Simulation summary

Formula & Case & Theory & Remark & Energy relative to the P63mc (form 1) phase [meV atom⁻¹] \\
\hline
wurtzite zinc sulphide & starting from the wurtzite structure & DFT (LDA) & doubtful: it includes the strain energy of another functional's geometry & 2.84 \\
zinc-blende silicon carbide & - & GFN1-xTB (tight binding) & - & -10.71 \\